sinoite (Si2N2O), interstitial palladium diffusion, path: the lowest for long-range travel along one line, charge 0 by r²SCAN (remark: not checked against measurements) => barrier height for migration 0.44 eV, ΔV_m (> 0 if the migration barrier rises under compression) 4.6 Å^3, strain derivative of the migration barrier for biaxial strain in the (001) plane (tensile positive) -102 meV/%, strain derivative of the migration barrier for uniaxial stress along [100] (tensile strain positive) -18 meV/%
amorphous SiO2 surface carrying 4.1 × 10¹⁴ OH/cm², band of the Si-O stretch of OH bonded to Si (the lower in wavenumber of 2 such; 2 modes per cell) at the reacting site after the step O-H* + SiMe3(OEt) → O-SiMe2(OEt)* + CH4, simulation cell of 1.5 nm² by r²SCAN+rVV10 (remark: one small patch, and a learned potential made the glass; the product may have lower forms) => average length of the bonds undergoing the stretching vibration 1.621 Å, Cartesian spring constant between the bonded atoms along the internuclear axis 26.7 eV/Å²
a-InZnO (In:Zn = 5:1), O atom (bonded to 3 In and 1 Zn; 3.41 Å from the defect) at interstitial H (charge -1; as a hydroxyl; nearest metals Zn at 2.5 Å, Zn at 2.6 Å, In at 2.7 Å, In at 2.7 Å and In at 2.8 Å) by r²SCAN (remark: not checked against measurements; a learned potential made the glass; it may ionize in a larger cell; metals trap two of the electrons, and in HSE06 such forms are almost never as stable as charge +1; without the cell's charged background, about 0.2 eV higher per unit of positive charge; with the core hole its sign may differ) => initial-state chemical shift of the O 1s binding energy from its mean in the defect-free film 0.06 eV, change in the atom's initial-state O 1s binding energy on introducing the defect 0.06 eV
Hf0.75Zr0.25O2:Y (Pca2₁, 12.5% cation-site substitution, 3.12% of O sites vacant for charge balance), unstressed, disorder represented by a single Hf21Zr7Y4O62 quasirandom cell by HSE (remark: not checked against measurements) => ε_∞ (mean) 4.34
a-InZnO (In:Zn = 1:1), H atom (neighbours Zn at 1.54 Å (which has 3 O), In at 1.92 Å (4 O); nearest O at 2.29 and 2.55 Å) at an O vacancy with one H 3.6 Å away (charge -1; as H on metal; the missing O was bonded to 1 In and 3 Zn; the metals nearest to the vacant site are In at 2.0 Å, Zn at 2.1 Å, In at 2.4 Å, In at 2.6 Å and Zn at 3.1 Å) by r²SCAN (remark: such values missed their lab check, which had only other elements; a learned potential made the glass; it may ionize in a larger cell; metals trap two of the electrons, and in HSE06 such forms are almost never as stable as charge +1) => quadrupolar coupling C_Q(²H) 0.071 MHz, EFG tensor asymmetry 0.47
zinc-blende ZnSe, Au_Zn center, charge -1, atom: Se with 3 Zn at 2.41 Å and 1 Au at 2.58 Å, 2.6 Å from the defect by r²SCAN ΔSCF (remark: such values missed their lab check, which had only other elements) => ΔE_B(Se 3d) relative to the perfect crystal -0.68 eV, initial-state Se 3d binding-energy shift with respect to the pristine crystal -0.60 eV, core-hole screening component of the selenium 3d XPS chemical shift vs. the defect-free crystal -0.08 eV
ZrC [Fm-3m, no. 225], iridium diffusion via vacancies, C-substitutional, in a pair with V_C, rich limits at Δμ_i = 0 or zero vacancy formation energy, whichever is reached first, without other compounds by r²SCAN (remark: this method missed its lab check; diffusion in real samples may be far faster) => activation energy for diffusion including vacancy formation in the zirconium-rich limit 2.45 eV, activation energy for diffusion including vacancy formation in the carbon-rich limit 3.59 eV
m-HfO2, (Ba_Hf–Li_i) defect complex, q = 0, S = 1/2, approximately C1 symmetry by PBEsol on HSE06 geometries (remark: this charge is never the stable one) => total spin population on the Ba atoms 0.02 electrons, total spin population on the Hf atoms -0.01 electrons, total spin population on the Li atoms 0.00 electrons, total spin population on the O atoms 1.00 electrons
bilayer of PtSSe (S-Pt-Se from the bottom) on PtSSe (Se-Pt-S from the bottom) in AcB CaB stacking, atomic planes listed from the bottom, A/B/C for anions and a/b/c for cations by rev-vdW-DF2 (remark: not checked against measurements) => E_VBM − E_vac (top side) -5.203 eV, CB edge position vs. top vacuum level -4.584 eV
the transition state in the aqueous cleavage of the Al-O bond of AlCl2(H2O)-OAl(OH)2(H2O) (a cluster model of Al2O3) by water, 3 further explicit waters, in pure water, hydrolysis; at this point: Al-O breaks by ωB97M-V/SMD//B3LYP-D4 => Al(central)–O(leaving) Wiberg index 0.08, q_IAO(central Al) 1.23 e, IAO charge on the leaving O -0.91 e
aqueous-phase scission of the gallium–nitrogen bond in Ga(OH)2(H2O)-NHGa(OH)2(H2O) (a molecular model for GaN) by the H2PO4⁻ ion, 3 additional explicit waters, etchant concentration 1 mol/L, via initial coordination of the entering group to the metal by r²SCAN-D4/SMD//B3LYP-D4 (remark: this method missed its lab check; includes the metal's uptake of water; the metal may hold too few waters; forms with a further bridge, which can be much lower, were left out) => Gibbs free energy of the first transition state (Ga-O bond formation) relative to the separated reactants at 25 °C -15.4 kJ mol⁻¹
F on O's site in amorphous In-Ga oxide (In:Ga = 2:1), mean over sites by HSE06 + transition-state theory with r²SCAN prefactors (remark: a learned potential made the glass; not checked against measurements; a lower hop is often missed; one hop doesn't show how mobile it is) => log10 ν for the lowest-barrier F move to another site, ν in s⁻¹, q = +1, at 100 °C -5.7, log10 ν for the lowest-barrier F move to another site, ν in s⁻¹, q = +1, at 250 °C -0.3, log10 ν for the lowest-barrier F move to another site, ν in s⁻¹, q = +1, at 400 °C 2.8
zinc-blende SiGe [F-43m], Tc on Si's site, an ordered alloy, charge 0, spin 1/2, about D2d symmetry, nucleus: Si with 4 Ge at 2.40 Å, 7.85 Å from the atom with the most spin, mean of 8 alike by DD-PBE0 on HSE06 geometries (remark: the isotropic part lacks core polarization) => isotropic part of the ²⁹Si hyperfine tensor 0.60 MHz, axial spin-dipolar term b of the ²⁹Si A-tensor (A∥ = a_iso + 2b) 0.07 MHz
Pt [Fm-3m, no. 225], substitutional Rh (Pt site) at the 1/2⟨110⟩ dislocation of 60° character, b = 1/2⟨110⟩, line direction ⟨110⟩, slip plane (111), defect spacing of 8.3 Å along the line by RPBE on PBEsol geometries (remark: the same calculation in r2SCAN missed its lab check in other metals; only the best place tried, as it's hardly bound or is repelled) => binding energy to the dislocation (positive = attractive) 0.01 eV
MoH2Cp2 adsorbed on Si-terminated tetragonal MoSi2(112) precovered with 4.8 I per nm², A = 1.65 nm² by rev-vdW-DF2 (remark: the surface itself rearranges; the layer rearranges into a higher form than its reference, and a lower one may exist) => nearest surface Si distance from adsorbate Mo 2.76 Å, largest Mo-C bond length inside the adsorbate 2.34 Å, longest C–C bond in the adsorbed species 1.44 Å, d_Mo–H of the adsorbed species 1.70 Å
reaction Co(iPr-dad)2* → Co(iPr-dad)* + iPr-dad* on Co/Si-terminated CoSi(100) precovered with 15.4 Si per nm², 1.56 nm² cell, iPr-dad: 1,4-diisopropyl-1,4-diazabutadiene by RPBE//rev-vdW-DF2 (remark: the barrier may be far too high, as the path may not begin at the reactant's lowest pose; the surface itself rearranges; the layer is metastable; only an estimate, as no saddle converged) => apparent activation energy relative to the gas-phase reactant 1.18 eV